[HSE06 ΔSCF on r²SCAN+rVV10 geometries] dehydrated amorphous SiO2 surface exposing strained silicon atoms and bearing 1.4 free OH groups per square nanometer, C atom (in C4H10N; bonded to 3 H and C; one of 2 alike) of reacted SiH2(NEt2)2 (split into C4H12NSi (on O) and C4H10N (on Si)), 0.69 nm⁻² coverage (remark: not checked against measurements; one small patch, and a learned potential made the glass; the surface is metastable, as it has a lower form; other products may be lower): carbon 1s binding-energy shift relative to gas-phase SiH2[N(C2H5)2]2 C bonded to 3 H and C = 0.04 eV
[HSE06 ΔSCF on r²SCAN+rVV10 geometries] hydroxylated monoclinic HfO2(-111), with 2.3 terminal OH and 2.3 bridging OH per nm², C atom (bonded to H and 2 C; one of 5 alike) of intact adsorbed SiPh(OMe)3, coverage 0.76 per nm² (remark: not checked against measurements): core-level C 1s binding-energy shift (relative to C bonded to H and 2 C in gaseous SiPh(OMe)3, a mean over 5 such atoms) = -0.76 eV